Simulation summary

1. K3Au5Tl [Imma], r2SCAN structure, axes a < c < b: LAK + Boltzmann transport with a constant relaxation time (remark: the same calculation in r2SCAN missed its lab check on Hall coefficients for a constant mean free path) ordinary RH (B ∥ a, B → 0, 295 K) -21.5 ×10⁻¹⁰ m³/C, ordinary Hall coefficient R0 at 295 K in a weak field parallel to b (negative for electron-like carriers) -13.4 ×10⁻¹⁰ m³/C, normal Hall coefficient at 295 K in a weak magnetic field parallel to c (negative for n-type conduction) -2.37 ×10⁻¹⁰ m³/C, direction-averaged ordinary low-field Hall coefficient RH at 295 K (negative for electrons) -12.4 ×10⁻¹⁰ m³/C
2. substitutional defect Sb_Mo in an unsupported 2H-MoTe₂ sheet one monolayer thick: r2SCAN+rVV10+SOC (remark: such values missed their lab check) double donor level (2+/+) above Ev -0.63 eV, double donor level (2+/+) below Ec 1.67 eV, (+2/+1) transition level referenced to vacuum -5.58 eV, donor level (+/0) above Ev -0.06 eV, donor level (+/0) below Ec 1.10 eV, (+1/0) transition level referenced to vacuum -5.01 eV